Simulation summary

crystal & symmetry & method & computed energy gap [eV] \\
\hline
RbKCdS2 & I-4m2 & M06-SX & 2.04 \\